Computed values

Calculations on a sheet of BeSiCS with PBE+D3(BJ) (remark: doubtful) yield an E_vac − E_CBM of 4.09 eV.